Calculated properties

When a zincblende copper(I) chloride(110) slab (F-43m, #216) (d_slab = 7.5 Å) is calculated with GGA-PBEsol, the valence band maximum below the vacuum level is 5.28 eV. When an isolated sheet of monoclinic MoSSe (Cm, #8) (2L) is calculated with HSE06@PBE (remark: doubtful), the valence band maximum below the vacuum level is 5.14 eV.